DFT results

1. ferroelectric LiTaO3 in R3c, starting from the monoclinic Cc structure: revPBE computed smallest direct gap 3.645 eV [experiment: smallest direct gap = 4.9 eV (298 K)]
2. InS, two-dimensional (2D) nanosheet: LDA computed smallest direct gap 2.032 eV
3. LiH in Fm-3m, -2% biaxial strain in the (001) plane: HSE06@PBE computed smallest direct gap 3.847 eV
4. MgZn2Te3 in Imm2, +3% biaxial strain in the (001) plane: LDA computed smallest direct gap 1.081 eV
5. Al3SbAs2 in Imm2: LDA computed smallest direct gap 1.027 eV
6. GeSnO3 in Amm2: GW (G0W0@PBE) computed smallest direct gap 3.210 eV
7. PbZnTe2 in P3m1: HSE06 computed smallest direct gap 1.865 eV
8. LiAlTi2O6 in Pmm2, at 3 GPa: LDA computed smallest direct gap 2.757 eV